Simulation summary

formula, case, method, remark, smallest bonded N–F distance [Å], largest bonded N–F distance [Å], r(N_ads–Ge_surf) [Å], height z (z = 0 at the top heavy atom of the adsorbate-free surface) [Å]
"Ge(100)-(2×1) with every dimer capped by one OH and one H, the OH groups aligned on one side of the row", "N atom (in F2N; bonded to 2 F, and to Ge of the surface) of reacted NF3 (split into F2N (on Ge) and F (on Ge)), adsorbed at a surface density of 0.78 × 10¹⁴ per cm²", r²SCAN+rVV10, other products may be lower, 1.41, 1.42, 1.97, -0.8